Task: estimate the PBEsol on HSE06 geometries result for an O vacancy (charge 0; 0.5 Å into the amorphous Al2O3 from the interface; nearest its centre are Al at 1.4 Å, Al at 1.5 Å and O at 2.1 Å) in a stack of a-Al2O3/a-SiO2 stack (remark: atoms' shifts narrowly missed their lab check; one small model of the interface).
Answer: initial-state Al 2p binding-energy shift caused by the defect (one atom 2.7 Å from the defect's centre, the higher in value of 2 sorts there) 0.03 eV, initial-state O 1s binding-energy shift caused by the defect (one atom 2.7 Å from the defect's centre) -0.11 eV, initial-state O 1s binding-energy shift caused by the defect (one atom 2.8 Å from the defect's centre) -0.55 eV, initial-state O 1s binding-energy shift caused by the defect (one atom 3.0 Å from the defect's centre) -0.43 eV, initial-state O 1s binding-energy shift caused by the defect (one atom 3.1 Å from the defect's centre, the lower in value of 2 sorts there) -0.39 eV and initial-state O 1s binding-energy shift caused by the defect (one atom 3.1 Å from the defect's centre, the higher in value of 2 sorts there) -0.15 eV